DFT results

| formula | symmetry | system | functional | result | experiment |
|---|---|---|---|---|---|
| In1 Mn1 Pd6 | P4/mmm | - | SevenNet-0 (machine-learned potential) | elastic tensor component C44 63.43 GPa; Voigt-Reuss-Hill Poisson ratio ν_VRH 0.367; vL (polycrystal) 4.344 km s⁻¹; transverse sound velocity vt of the polycrystalline aggregate 1.990 km s⁻¹; Debye temperature from elastic wave velocities 265.4 K | - |
| Mn4Fe3Ni | I4/mmm | - | MACE-MPA-0 (machine-learned potential) | elastic tensor component C44 141.7 GPa; Voigt-Reuss-Hill Poisson ratio ν_VRH 0.227; vL (polycrystal) 5.375 km s⁻¹; transverse sound velocity vt of the polycrystalline aggregate 3.193 km s⁻¹; Debye temperature from elastic wave velocities 465.0 K | - |
| F6 Hg1 Ir1 | R-3 | - | SevenNet-0 (machine-learned potential) | elastic tensor component C44 12.92 GPa; Voigt-Reuss-Hill Poisson ratio ν_VRH 0.251; vL (polycrystal) 1.775 km s⁻¹; transverse sound velocity vt of the polycrystalline aggregate 1.024 km s⁻¹; Debye temperature from elastic wave velocities 136.5 K | - |
| Co2 Cu1 Ni1 | I-4m2 | - | PET-OMat-S (machine-learned potential) | elastic tensor component C44 121.3 GPa; Voigt-Reuss-Hill Poisson ratio ν_VRH 0.314; vL (polycrystal) 5.653 km s⁻¹; transverse sound velocity vt of the polycrystalline aggregate 2.944 km s⁻¹; Debye temperature from elastic wave velocities 440.5 K | - |
| wurtzite CdO | P6_3mc | initial space group Cmc21 | SevenNet-l3i5 (machine-learned potential) | elastic tensor component C44 19.84 GPa; ΔE relative to the WZ phase 0.000 meV atom⁻¹; Voigt-Reuss-Hill Poisson ratio ν_VRH 0.406; vL (polycrystal) 4.480 km s⁻¹; transverse sound velocity vt of the polycrystalline aggregate 1.782 km s⁻¹; Debye temperature from elastic wave velocities 233.3 K | CdO (NaCl structure, Fm-3m): Debye temperature 255 K (diffraction, neutral-atom scattering factors, X-ray Debye-Waller factors) |
| Ni1 V5 | P6_3/mmc | - | MACE-MPA-0 (machine-learned potential) | elastic tensor component C44 42.36 GPa; Voigt-Reuss-Hill Poisson ratio ν_VRH 0.360; vL (polycrystal) 5.389 km s⁻¹; transverse sound velocity vt of the polycrystalline aggregate 2.522 km s⁻¹; Debye temperature from elastic wave velocities 356.4 K | - |
| Ag1 F6 Li3 | R3 | - | SevenNet-0 (machine-learned potential) | elastic tensor component C44 12.78 GPa; Voigt-Reuss-Hill Poisson ratio ν_VRH 0.358; vL (polycrystal) 4.446 km s⁻¹; transverse sound velocity vt of the polycrystalline aggregate 2.091 km s⁻¹; Debye temperature from elastic wave velocities 313.4 K | - |
| Al1 Sc2 Se1 | R3m | - | PET-MAD-S 1.6 (machine-learned potential) | elastic tensor component C44 55.85 GPa; Voigt-Reuss-Hill Poisson ratio ν_VRH 0.266; vL (polycrystal) 5.838 km s⁻¹; transverse sound velocity vt of the polycrystalline aggregate 3.298 km s⁻¹; Debye temperature from elastic wave velocities 392.8 K | - |
| Pb3ZnS4 | P4/mmm | - | PET-MAD-S 1.6 (machine-learned potential) | elastic tensor component C44 12.33 GPa; Voigt-Reuss-Hill Poisson ratio ν_VRH 0.304; vL (polycrystal) 3.492 km s⁻¹; transverse sound velocity vt of the polycrystalline aggregate 1.852 km s⁻¹; Debye temperature from elastic wave velocities 211.4 K | - |
| Al1 Ge1 In1 Mg1 O6 | R3 | - | MACE-MPA-0 (machine-learned potential) | elastic tensor component C44 76.29 GPa; Voigt-Reuss-Hill Poisson ratio ν_VRH 0.277; vL (polycrystal) 7.326 km s⁻¹; transverse sound velocity vt of the polycrystalline aggregate 4.066 km s⁻¹; Debye temperature from elastic wave velocities 616.7 K | - |
| Al3 N1 P2 | P3m1 | - | PET-OMat-S (machine-learned potential) | elastic tensor component C44 42.87 GPa; Voigt-Reuss-Hill Poisson ratio ν_VRH 0.296; calculated Vickers hardness (empirical relation) 6.803 GPa; vL (polycrystal) 7.840 km s⁻¹; transverse sound velocity vt of the polycrystalline aggregate 4.223 km s⁻¹; Debye temperature from elastic wave velocities 543.9 K | - |
| Pb2MgSi2O7 | P-421m | - | SevenNet-0 (machine-learned potential) | elastic tensor component C44 26.33 GPa; Voigt-Reuss-Hill Poisson ratio ν_VRH 0.296; vL (polycrystal) 4.313 km s⁻¹; transverse sound velocity vt of the polycrystalline aggregate 2.320 km s⁻¹; Debye temperature from elastic wave velocities 314.1 K | - |
| Al2 Cu3 Nb1 Rh2 | P3m1 | - | SevenNet-0 (machine-learned potential) | elastic tensor component C44 25.92 GPa; Voigt-Reuss-Hill Poisson ratio ν_VRH 0.431; vL (polycrystal) 5.194 km s⁻¹; transverse sound velocity vt of the polycrystalline aggregate 1.808 km s⁻¹; Debye temperature from elastic wave velocities 249.8 K | - |
| Cr1 Fe2 Ni5 | I4/mmm | - | PET-OMat-S (machine-learned potential) | elastic tensor component C44 129.7 GPa; Voigt-Reuss-Hill Poisson ratio ν_VRH 0.272; vL (polycrystal) 5.896 km s⁻¹; transverse sound velocity vt of the polycrystalline aggregate 3.302 km s⁻¹; Debye temperature from elastic wave velocities 489.3 K | - |
| Al1 Co1 Ru1 Zr1 | F-43m | - | DFT (PBEsol) | elastic tensor component C44 93.74 GPa; Voigt-Reuss-Hill Poisson ratio ν_VRH 0.286; vL (polycrystal) 6.349 km s⁻¹; transverse sound velocity vt of the polycrystalline aggregate 3.477 km s⁻¹; Debye temperature from elastic wave velocities 475.6 K | - |
| Fe4 Ga1 Hf5 | P4/mmm | - | MACE-MPA-0 (machine-learned potential) | elastic tensor component C44 60.13 GPa; Voigt-Reuss-Hill Poisson ratio ν_VRH 0.304; vL (polycrystal) 4.119 km s⁻¹; transverse sound velocity vt of the polycrystalline aggregate 2.186 km s⁻¹; Debye temperature from elastic wave velocities 288.3 K | - |
| μ-Ta7Ni6 | - | - | PET-OMat-S (machine-learned potential) | elastic tensor component C44 78.32 GPa; Voigt-Reuss-Hill Poisson ratio ν_VRH 0.308; vL (polycrystal) 4.733 km s⁻¹; transverse sound velocity vt of the polycrystalline aggregate 2.491 km s⁻¹; Debye temperature from elastic wave velocities 340.1 K | - |
| Hf3WO8 | P-4m2 | - | SevenNet-0 (machine-learned potential) | elastic tensor component C44 14.77 GPa; Voigt-Reuss-Hill Poisson ratio ν_VRH 0.356 | - |
| HfTa4C4P | I4/mmm | - | MACE-MPA-0 (machine-learned potential) | elastic tensor component C44 128.9 GPa; Voigt-Reuss-Hill Poisson ratio ν_VRH 0.255; vL (polycrystal) 6.325 km s⁻¹; transverse sound velocity vt of the polycrystalline aggregate 3.626 km s⁻¹; Debye temperature from elastic wave velocities 521.4 K | - |
| ordered Hf0.5Zr0.5Fe2 | F-43m | - | r2SCAN meta-GGA | elastic tensor component C44 102.2 GPa; highest spin moment of any atom 2.480 μ_B; Voigt-Reuss-Hill Poisson ratio ν_VRH 0.239; vL (polycrystal) 5.337 km s⁻¹; transverse sound velocity vt of the polycrystalline aggregate 3.127 km s⁻¹; Debye temperature from elastic wave velocities 421.4 K | - |
| B7N2P3As2 | R3m | - | PET-OMAD-S (machine-learned potential) | elastic tensor component C44 126.7 GPa; Voigt-Reuss-Hill Poisson ratio ν_VRH 0.236; calculated Vickers hardness (empirical relation) 16.97 GPa; vL (polycrystal) 9.142 km s⁻¹; transverse sound velocity vt of the polycrystalline aggregate 5.370 km s⁻¹; Debye temperature from elastic wave velocities 808.1 K | - |
| CaPdPtGe2 | I-4m2 | - | MACE-MPA-0 (machine-learned potential) | elastic tensor component C44 25.71 GPa; Voigt-Reuss-Hill Poisson ratio ν_VRH 0.385; vL (polycrystal) 3.681 km s⁻¹; transverse sound velocity vt of the polycrystalline aggregate 1.595 km s⁻¹; Debye temperature from elastic wave velocities 200.5 K | - |
| Ge2 S3 Sn1 | P-3m1 | - | DFT-LDA | elastic tensor component C44 72.17 GPa; Voigt-Reuss-Hill Poisson ratio ν_VRH 0.227; vL (polycrystal) 5.263 km s⁻¹; transverse sound velocity vt of the polycrystalline aggregate 3.129 km s⁻¹; Debye temperature from elastic wave velocities 377.0 K | - |
| FeRh2Pt3 | P3m1 | - | MACE-MPA-0 (machine-learned potential) | elastic tensor component C44 68.25 GPa; Voigt-Reuss-Hill Poisson ratio ν_VRH 0.335; vL (polycrystal) 4.686 km s⁻¹; transverse sound velocity vt of the polycrystalline aggregate 2.336 km s⁻¹; Debye temperature from elastic wave velocities 318.5 K | - |